DFT results

compound & space group & case & method & remark & result \\
\hline
a Si dangling bond (backed by two Si and one O) near the interface of HfSiO4 on Si(001) & - & 0.7 Å into the Si from interface 1, the upper (001) face of Si against HfSiO4, total charge +1, reaction: Si-H → bare Si + H in a nearby bond & HISS & one path at one site in one model; the same calculation in HSE06 missed its lab check & activation energy for the reverse reaction, E_a,r 0.90 eV \\
bare monoclinic ZrO2(-111) & - & ordered monolayer of the thiol C7H8S (R-SH → RS* + H*, R = benzyl, H* on a surface anion) & r2SCAN+rVV10 on rev-vdW-DF2 geometries & not checked against measurements; a small difference, which magnifies errors; at one density or more, protons moved, so the layer isn't quite the equation's product & reaction energy per additional molecule as coverage goes from 2.25 to 4.51 nm⁻² (negative if favourable) -1.1 eV \\
one S atom on free-standing monolayer 1H-WS2 with one S vacancy in the upper face & - & at the maximum of the minimum-energy path through the sheet & HSE06-D3(BJ) on r2SCAN+rVV10 geometries & bonds of the sheet break open; the guest pulls one of the sheet's atoms from its place; changing places with one of the sheet's atoms may be far easier & computed occupied–unoccupied gap at the Brillouin-zone centre (80-atom periodic sheet) 1.01 eV \\
surface reaction SiH3CH3(a) → SiH2CH3(a) + H(a) on the Si termination of Mo3Si(110) in the presence of 8.9 preadsorbed Si atoms per nm² & - & 1.35 nm² surface supercell & rev-vdW-DF2 & this method missed its lab check on clean surfaces' barriers; the barrier may be too low, as DFT didn't follow the whole path; it binds differently on the clean surface & ΔE_a,app (covered − clean), with gas-phase reference states 1.08 eV \\
GaN(0001), with OH on three in four of the top Ga atoms and H2O on the rest, after replacing 8.6 OH per nm² by Br & - & reaction OH(surface) + 1/2 Br2(g) → Br(surface) + 1/2 O2(g) + 1/2 H2(g), 1.05 nm² cell & RPBE//r2SCAN+rVV10 & not checked against measurements; a rebuilt layer, which a real surface needn't reach; the polar slab has an unscreened field; the starting surface has a lower form & mean reaction energy between zero coverage and this coverage 1.62 eV \\
F-43m phase of BP with S-for-P substitution at 6.25% of the P positions (doping level 2.7×10²¹ cm⁻³) & - & regularly spaced neutral dopants, constrained to the pristine r2SCAN cell, no SO coupling & DFT (r2SCAN) & not checked against measurements & doping-induced valence band edge shift (aligned at the host cores) -0.158 eV; spectral weight retained by the valence band edge 98 %; S character of the VBM 2.3 %; change in CBM energy due to doping, with the host atom cores as reference -0.146 eV; fraction of spectral weight preserved at the conduction band edge 97 %; S-projected weight of the conduction-band edge 6.4 % \\
non-crystalline GeS2 & - & reaction Ge-S + H2 → Ge-H + H-S of one molecule with one Ge-S bond, product state, one 2.14 Å Ge–S bond chosen for a low-energy product, attacked Ge bonded to 3 S, leaving S bonded to 2 Ge at 104° to the reacting bond & r2SCAN+rVV10 & a learned potential made the glass; the attacked bond doesn't fully break & Bader charge on the attacked Ge atom 1.36 e; AIM charge on the departing sulfur atom -0.37 e; net Bader charge on the reacting molecule's attacking H -0.21 e; QTAIM charge of the transferred H atom 0.11 e \\
layered hexagonal (held flat) GaN with In on 8.33% of the cation sites & - & clamped to the wurtzite phase's (0001) plane at 0% biaxial strain, one quasi-random Ga44In4N48 cell & DFT (PBEsol) & not checked against measurements & unit-cell dimension a 3.212 Å; cell parameter c 5.149 Å \\
cubic cadmium telluride & - & scandium atom occupying a cadmium lattice site & r2SCAN+rVV10 with HSE06 band edges & a further charge may be stable; this method missed its lab check & most positive stable charge 1 e; lower end of the stable charge-state range 0.00 e \\
bixbyite indium oxide & - & nitrogen atom occupying an oxygen lattice site, charge +2, spin 1/2, about C1 symmetry, nucleus: O with 4 In at 2.16 to 2.23 Å, 2.71 Å from the atom with the most spin & r2SCAN on HSE06 geometries & - & quadrupolar coupling constant χ of oxygen-17 1.49 MHz; integrated spin magnetization in the atom's Voronoi volume 0.050 electrons \\
SiC & F-43m & P on Si's site at the Si core of the 90° Shockley partial, Burgers vector 1/6⟨112⟩, line along ⟨110⟩, glide plane (111), core structure: glide set, with the double-period reconstruction, one defect per 12.3 Å of line & DFT (r2SCAN) & - & distance between phosphorus and its closest atom in the bulk, charge +1 1.82 Å; q_Löwdin(P), bulk, defect charge +1 1.29 e \\
tungsten disilicide & I4/mmm & Si-rich by 0.2 at.% & PBEsol + dilute-defect thermodynamics & the same calculation in r2SCAN missed its lab check on diffusion in compounds; may not be converged with the cell's size & in-plane (⟂ c) effective diffusion activation energy at 300 °C, Si vacancy mechanism, including formation and migration terms 3.66 eV; in-plane (⟂ c) effective diffusion activation energy at 300 °C, W vacancy mechanism, including formation and migration terms 5.96 eV; E_a = E_f + E_m for diffusion in the ab plane mediated by W antisite-vacancy pairs at 300 °C, effective value 10.35 eV; Q_eff (E_f + E_m) for diffusion via Si interstitials, ⊥ c, 300 °C 5.33 eV \\
Si0.5Ge0.5(100)-(2×1), with one H on each dimer atom, then modified (added O: 13.1 per nm²) & - & recoil ejection of SiO2(OH)2 from the surface, kick along the outward normal to the group SiO2(OH)2 as a whole with ligands that it shared with its neighbours, which has 1 O-Ge and 1 O-Si bonds to the surface and whose Si lies 1.80 Å below the highest atom, 1.22 nm² cell at 0 K, one trajectory after a recoil of 12.43 eV & r2SCAN molecular dynamics & may be off, as the trajectory didn't conserve energy well & net potential-energy increase ΔE_p after 11.8 fs 2.37 eV; net potential-energy increase ΔE_p after 23.8 fs 4.80 eV; net potential-energy increase ΔE_p after 40.3 fs 6.97 eV; net potential-energy increase ΔE_p after 65.54 fs 8.21 eV; net potential-energy increase ΔE_p after 112.96 fs 9.20 eV; net potential-energy increase ΔE_p after 164.82 fs 9.27 eV \\
m-hafnium oxide & - & complex of a lutetium atom occupying a hafnium lattice site and lithium in an interstitial position, charge-state-specific ground-state geometry & hybrid DFT (HSE06) & the supercell may bias an open shell's anisotropy; not checked against measurements & formation enthalpy change ΔH_f of the defect (q = +1, E_F = E_VBM) at -1.5% hydrostatic volumetric strain 147 meV; change in defect formation energy at -2% biaxial strain in the (001) plane for charge state +1, with the Fermi level at the VBM 254 meV; change in defect formation energy at +2% biaxial strain in the (001) plane for charge state +1, with the Fermi level at the VBM -336 meV; formation energy relative to the unstrained crystal at +1% strain under [100] uniaxial stress, charge +1, Fermi energy at the valence band edge -72 meV \\
B (interstitial) at the TiSi2(001)∥TiN(111) coincidence interface (Strukturbericht C54 TiSi2, N-terminated TiN) & - & 1 solute per 1.38 nm², 7:19 surface-cell coincidence, twist 4.2°, TiN strain -3.1% and -3.6%, axes set so that a < b < c & DFT (r2SCAN) & not checked against measurements; an idealized interface, with no sites tried inside the TiN & interstitial segregation energy from bulk TiSi2 at the lowest-energy segregation site (negative if exothermic) -0.77 eV \\
dinickel silicide & Pnma & sulfur trapped by the nickel vacancy, most stable inequivalent Ni site, 8 Ni neighbours around S, a single Si moved off its own site onto an Ni site, including the vacancy formation energy, gaseous S2 as S source, Ni removed to elemental Ni & r2SCAN+rVV10 on rescaled r2SCAN geometries & not checked against measurements & heat of solution without zero-point correction 2.44 eV; zero-point-corrected dissolution energy (zero-point term from r²SCAN) 2.48 eV \\
the reaction CH3CH2OH* → CH2CH2OH* + H* on Ir(111) precovered with 2.9 CH2CHCH2 per nm² & - & 1.03 nm² cell & rev-vdW-DF2 & this method missed its lab check on clean surfaces' barriers; any barrier to entering the layer is left out & E_TS relative to the gas-phase reactant 0.27 eV \\
diffusion of Mn along the Σ11 (113)[1-10] symmetric tilt GB in fcc Rh & - & - & RPBE & the same calculation in r2SCAN missed its lab check & Q = E_f + E_m along [1-10] (E_f = 0 if no defect must form) 2.16 eV; Q = E_f + E_m along [33-2] (E_f = 0 if no defect must form) 2.93 eV; minimum activation energy over directions, referenced to bulk diffusion -1.17 eV; minimum Q_gb plus segregation energy, relative to lattice diffusion -1.23 eV \\
silicon-I & - & complex of substitutional carbon and substitutional sulfur, spin magnetic moments of 1 and 0 μB in charge states +1 and 0, respectively & DFT (r2SCAN) & such energies were too low in their lab check & vertical emission energy for radiative capture of an electron by the defect in charge state +1 0.49 eV; Franck-Condon photoionization energy for electron release from charge 0 0.65 eV; classical (Franck-Condon) emission energy for radiative hole capture at charge 0 0.12 eV; vertical photoionization energy for hole emission from charge state +1 0.29 eV \\
amorphous InGaZnO4 with a surface OH density of 6.9 nm⁻² & - & band of the Ga-O stretch of O bonded to two Ga and two Zn (one mode per cell) at the reacting site before the step O-H* + O-ZnEt* → (O)2Zn* + C2H6 (earlier: ZnEt2 binds at O-H and loses Et as C2H6), 1.2 nm² supercell & r2SCAN+rVV10 & one small patch, and a learned potential made the glass; less sure, as it couples to atoms that were held & weight of the assigned motion in the band 64 % \\
HF-induced Si–C bond rupture in Si(OH)3-CH2Si(OH)3 (a molecular model of SiC or SiCO) in aqueous media & - & plus 3 explicit H2O, etchant conc. 1 M, proceeding associatively & LC-ωPBE-D3(BJ)/SMD//B3LYP-D4 & this method missed its lab check & free energy of the pre-reaction complex with respect to the isolated reactants at 25 °C 22.2 kJ/mol; relative Gibbs energy of TS1 (Si-F bond forming and H transfer, 25 °C, separated reactants taken as zero) 75.4 kJ/mol; Gibbs free energy of the intermediate (adduct) relative to the separated reactants at 25 °C 61.3 kJ/mol; ΔG(TS2) vs. separated reactants (Si–C scission, 3 H transfers, 25 °C) 160.5 kJ/mol; free energy of the product complex with respect to the isolated reactants at 25 °C -76.8 kJ/mol \\
HfZrO4 & Pc & Ag on Hf's site, net spin 2 μB at charge +1 and 1 μB at charge 0, in a metastable form at charge 0 & HSE06 + one-dimensional multiphonon theory & the same atoms are lower as another defect; the host also self-traps holes; from an extrapolated curve; such values missed their lab check badly, and real capture can be far faster & direct non-radiative multiphonon capture cross-section for holes at room temperature, defect initially in charge state 0 1e-15 cm²; direct non-radiative multiphonon capture cross-section for holes at 150 K, defect initially in charge state 0 1e-15 cm²; direct non-radiative multiphonon capture cross-section for holes at 450 K, defect initially in charge state 0 1e-15 cm²; nonradiative hole capture coefficient at room temperature, direct multiphonon emission, for a centre initially in charge state 0 7.5e-09 cm³/s; E_a of the hole-capture cross-section σ_p(T) around 300 K (initial charge state q = 0) 0.00 eV \\
SiI4 adsorbed on the Si/Ti-terminated Ti5Si3(0001) surface & - & - & RPBE//rev-vdW-DF2 & the same calculation in rev-vdW-DF2 missed its lab check; the program warned about an electronic state; some starts fell apart, so it may be short-lived & adsorbate binding energy (negative = attractive) -0.86 eV; formation energy w.r.t. HI(g) + SiH4(g) + H2(g) -3.18 eV \\
wurtzite aluminum nitride & - & complex of a boron atom occupying an aluminum lattice site and a nitrogen interstitial, Cs geometry, charge q = +1 & HSE06 at r2SCAN's lattice & the ground state's spin is unsure & N-N bond distance at the defect site 1.265 Å; mean B–N distance (defect B to 4 N neighbours) 1.616 Å \\
amorphous In-Zn-O with In:Zn = 2:1 & - & In atom (neighbours O at 2.06, 2.07, 2.18 and 2.23 Å; H at 1.83 Å; nearest metal Zn at 3.22 Å; 1.83 Å from the defect) at an O vacancy holding one H (charge -1; as H on metal; the missing O was bonded to 3 In; nearest metals In at 1.8 Å, In at 2.0 Å, In at 3.0 Å, In at 3.5 Å and Zn at 3.5 Å) & HSE06 ΔSCF on r2SCAN geometries & not checked against measurements; a learned potential made the glass; it may ionize in a larger cell; metals trap two of the electrons, and in HSE06 such forms are almost never as stable as charge +1; includes a lasting rearrangement of the glass; without the cell's charged background, about 0.2 eV higher per unit of positive charge & In 3d chemical shift in binding energy, referenced to the average of all In sites in the defect-free film -0.15 eV \\
pristine (101) facet of anatase TiO2 & - & F atom (bonded to Si; one of 2 alike) of intact adsorbed SiF4, surface coverage 0.86 nm⁻² & r2SCAN ΔSCF on r2SCAN+rVV10 geometries & its lab check passed, but had no case like this; at best metastable, as a reacted form is lower & E_B(F 1s) (adsorbate-free surface E_vac = 0, calibrated to one experimental line) 691.54 eV \\
zinc-blende ZnS & F-43m & nickel in an interstitial position & r2SCAN with HSE06 band edges & a lower state may be missing; such peaks were too low in GaN & luminescence band maximum for radiative capture of an electron by the defect with charge +1 1.34 eV \\
rutile germanium dioxide & P42/mnm & migration of the antimony interstitial, path: the lowest for long-range travel, charge +3 & hybrid DFT (HSE06) & not checked against measurements & migration barrier 2.86 eV \\
beta-gallium oxide & - & complex of a titanium atom occupying a gallium lattice site and an oxygen interstitial, charge 0, spin 1/2, on the Ga site with 6 O at a mean 2.00 Å, about C1 symmetry, nucleus: Ga with 5 O at 1.85 to 2.01 Å, 2.01 Å from the atom with the most spin & r2SCAN on HSE06 geometries & this charge is never the stable one; the isotropic part lacks core polarization; in a test radical the isotropic part was over 25% off the all-electron value & isotropic hf interaction constant a of ⁶⁹Ga -88.6 MHz; anisotropic part (A∥ − a_iso)/2 of the ⁶⁹Ga hyperfine interaction -2.38 MHz \\
TMS-functionalized α-cristobalite SiO2(101) with 2.4 O-TMS and 2.4 OH per nm² & - & surface O atom (bonded to H and Si, and to Si of the adsorbate; 3.3 Å below the adsorbate-free surface's top heavy atom) beside intact adsorbed SiCl2, surface coverage 0.61 nm⁻² & HSE06 ΔSCF on r2SCAN+rVV10 geometries & its lab check passed, but had no case like this; one of several forms of this termination; at best metastable, as a reacted form is lower & E_B(O 1s) (adsorbate-free surface E_vac = 0, calibrated to one experimental line) 538.90 eV; oxygen 1s core-electron binding energy shift (ΔCEBE) from the same level in the substrate 1.67 eV \\
near-interface N dangling bond with mixed back bonds (two Ga, one Al) for SiO2 on polar-oriented Al0.25Ga0.75N & - & 0.8 Å into the Al0.25Ga0.75N from interface 2, the N face, (000-1), of Al0.25Ga0.75N against SiO2, total charge 0, reaction: N-H + H′2 → N-H′ + HH′ & r2SCAN + transition-state theory with a kT/h prefactor & one path at one site in one model; not checked against measurements & log10(k_f/s⁻¹) with zero-point energy correction at 125 °C -14.7; log10(k_f/s⁻¹) with zero-point energy correction at 400 °C -3.2; decadic logarithm of the ZPVE-corrected rate constant of the reverse reaction in s⁻¹ at 125 °C -14.7; decadic logarithm of the ZPVE-corrected rate constant of the reverse reaction in s⁻¹ at 400 °C -3.2 \\
Si at the coincidence interface of Mo(110) with two sheets of graphene & - & one solute atom per 1.12 nm², matched at 16:22 surface cells, rotated by 6.2°, graphene strained by -0.1% and -2.6% & RPBE+D4 & the same calculation in r2SCAN missed its lab check; an idealized interface, with no sites tried inside the graphene; its dispersion energy is unsure; its electronic state is unsure & change in work of separation per solute atom (Rice-Wang model, solute left on the graphene surface, negative for embrittlement) 5.71 eV \\